Computed values

| Formula | Space group | Method | Enthalpy of formation [eV atom⁻¹] |
|---|---|---|---|
| Sc4Rh4TeS3 | No. 215 | r²SCAN+D3(BJ)-ATM | -1.18 |
| Zn3Al2Te6 | R3 | MACE-MPA-0 (machine-learned potential) | -0.48 |